Simulation summary

r2SCAN+rVV10 gives a Cl atom (bonded to Al; accepting 2 H bonds from O) of intact adsorbed AlMe2Cl on hydroxylated (0001) surface of α-Al2O3 with a bridging OH density of 15.3 nm⁻² (adsorption density 0.73 nm⁻²) a bond length d(Cl-Al) of 2.23 Å, a shortest d(H···A) of the accepted O–H···A hydrogen bonds of 2.23 Å and a height relative to the topmost heavy atom of the surface before adsorption of 2.7 Å.

r2SCAN+rVV10 predicts that a Cl atom (bonded to Al and 2 Ru of the surface; one of 2 alike) of reacted WCl6 (split into Cl4W (on Al and Ru) and 2 × Cl (on Al and Ru)) on pristine RuAl (110) facet (adsorption density 1.00 nm⁻²) (remark: other products may be lower) has an adsorbate–surface Cl–Al bond length of 2.39 Å, a closest Cl–Ru contact distance to the surface of 2.47 Å, a longest adsorbate–surface Cl–Ru bond of 2.51 Å and a height relative to the topmost heavy atom of the surface before adsorption of 1.9 Å.